DFT results

Q: What does DD-r2SCAN give for the Ag_Al defect in wurtzite AlN (net spin 2 μB at charge 0 and 1 μB at charge -1) (remark: such values missed their lab check)?
A: The emission width at 0 K (electron capture at charge 0) is 0.48 eV and the emission width at 0 K (hole capture at charge -1) is 0.46 eV.

Task: estimate the HISS result for the N_O defect in hexagonal La2O3 [P-3m1, No. 164] (net spin 2 μB at charge +3 and 1 μB at charge +2) (remark: one charge is never the lowest (negative U); the host also self-traps holes; such values missed their lab check).
Answer: emission width at 0 K (hole capture at charge +2) 0.49 eV

Task: estimate the r²SCAN result for the Ni_i defect in monoclinic HfO2 (net spin 1 μB at charge -1 and 0 μB at charge -2) (remark: one charge is never the lowest (negative U); one vibration describes it poorly; the host also self-traps holes; such values missed their lab check).
Answer: emission width at 0 K (hole capture at charge -2) 0.44 eV

Task: estimate the HSE06 result for Be_Ga–V_O in β-Ga2O3 [C2/m, No. 12] (on the Ga site with 4 O neighbours at a mean 1.84 Å and the O site with 3 Ga neighbours at a mean 1.91 Å, net spin 1 μB at charge 0 and 0 μB at charge -1, in a metastable form at charge -1) (remark: one charge is never the lowest (negative U); the host also self-traps holes; such values missed their lab check).
Answer: emission width at 0 K (hole capture at charge -1) 0.55 eV

Q: What does DD-r2SCAN give for the complex formed by vanadium on the Si site and the H interstitial in 4H-SiC (on the quasi-cubic site of Si, net spin 0 μB at charge +2 and 1 μB at charge +1) (remark: such values missed their lab check)?
A: The emission width at 0 K (electron capture at charge +2) is 0.36 eV.

Q: What does HSE06 give for Re on In's site in bixbyite In2O3 [Ia-3] (on the In site with 6 O neighbours at a mean 2.18 Å, net spin 2 μB at charge +2 and 3 μB at charge +1, in a metastable form at charge +2) (remark: the host also self-traps holes; such values missed their lab check)?
A: The emission width at 0 K (hole capture at charge +1) is 0.48 eV.

Q: What does DD-r2SCAN give for S_O–Zr_Si in α-quartz SiO2 [P3_221, No. 154] (net spin 0 μB at charge 0 and 1 μB at charge -1) (remark: such values missed their lab check)?
A: The emission width at 0 K (hole capture at charge -1) is 0.58 eV.

Task: estimate the HISS result for the Ag_Sn defect in rutile SnO2 [P4_2/mnm, No. 136] (net spin 1 μB at charge 0 and 2 μB at charge -1) (remark: such values missed their lab check).
Answer: emission width at 0 K (electron capture at charge 0) 0.59 eV and emission width at 0 K (hole capture at charge -1) 0.47 eV

Q: What does DD-r2SCAN give for the Sb_Si defect in sinoite (Si2N2O) (net spin 1 μB at charge 0 and 0 μB at charge -1) (remark: such values missed their lab check)?
A: The emission width at 0 K (electron capture at charge 0) is 0.61 eV and the emission width at 0 K (hole capture at charge -1) is 0.59 eV.

Q: What does HSE06 give for Ge on Ga's site next to Li on Ga's site in wurtzite GaN [P63mc] (net spin 1 μB at charge 0 and 0 μB at charge -1) (remark: such values missed their lab check)?
A: The emission width at 0 K (electron capture at charge 0) is 0.47 eV.

Q: What does HSE06 give for the Au_Ga defect in zinc-blende GaAs (net spin 2 μB at charge 0 and 1 μB at charge -1) (remark: the spin is unsure; such values missed their lab check)?
A: The emission width at 0 K (electron capture at charge 0) is 0.10 eV and the emission width at 0 K (hole capture at charge -1) is 0.09 eV.

Task: estimate the HSE06 result for Al_Si–B_Si in diamond cubic Si [Fd-3m, No. 227] (net spin 0 μB at charge 0 and 1 μB at charge -1) (remark: such values missed their lab check).
Answer: emission width at 0 K (electron capture at charge 0) 0.17 eV